First-principles data

Task: estimate the SOGGA result for Sb(In)^× (site 1 of 4) in In4Ga2AsSb5 in No. 156 (36 atoms/cell) (remark: doubtful).
Answer: net spin magnetisation per cell 0.373 μ_B and highest spin moment of any atom 0.047 μ_B

Q: What does r2SCAN0 give for I(Se) (site 3 of 4) in MgZn7S4Se4 in No. 156 (x_I = 25%) (remark: doubtful: the run may have ended in a false, metastable or unconverged electronic or spin state)?
A: The calculated largest energy gap near the Fermi level is 1.771 eV, the calculated occupied-unoccupied gap is 0.000 eV, the net spin magnetisation per cell is 0.250 μ_B and the highest spin moment of any atom is 0.059 μ_B.

Task: estimate the DFT-PBEsol result for Fe3Co5 in No. 156.
Answer: vt (polycrystal) 3.432 km s⁻¹ and ΘD (elastic) 524.8 K

Q: What does WC give for the Cs2TeI4 (101) surface in No. 139 (6.4 Å slab)?
A: The calculated band gap is 1.7 eV.